crystal; space group; functional; remark; energy of mixing from Cs2AgInCl6 and Rb2AgInCl6 in the Fm-3m structure [meV/atom]
CsRbAgInCl6; No. 216; PBE; doubtful: the cell and its end members may not have kept one structure; 0.532